HCuOF (space group P21/c), Zn substituting for Cu, 1 in 8 by DFT-HSE06 -> substitution energy -1.67 eV